[ωB97M-V//ωB97X-D3(BJ)] cleavage of the HfH2F–F bond in gas-phase HfH2F2 (remark: not checked against measurements; a structure keeps a stray imaginary mode): BDE at 0 K = 7.25 eV